| Compound | Symmetry | Method | Density of states within about 0.2 eV of the Fermi level [states/eV per atom] |
|---|---|---|---|
| trigonal Pt2Pd3Ge2Si3 | P3m1 | LAK | 0.379 |